DFT results

We ran HSE06 on a substitutional Sc impurity at the Hf site complexed with a substitutional N impurity at the O site (Sc_Hf–N_O) in baddeleyite-type hafnia (charge -1, spin 1/2, on the O site with 4 Hf at a mean 2.20 Å, about C1 symmetry, nucleus: O with 3 Hf at 2.11 to 2.23 Å and 1 Sc at 2.22 Å, 2.75 Å from the atom with the most spin) (remark: this charge is never the stable one) and found that its ¹⁷O isotropic hyperfine coupling constant is -9.25 MHz, its ¹⁷O dipolar hyperfine coupling T (A∥ = a_iso + 2T) is -4.69 MHz, its quadrupolar coupling constant χ of oxygen-17 is -0.78 MHz, its nuclear quadrupole coupling asymmetry η is 0.79, its net unpaired spin inside the atomic Voronoi polyhedron is 0.026 electrons and its l = 0 projected spin population in the atom's PAW sphere is 0.001 electrons.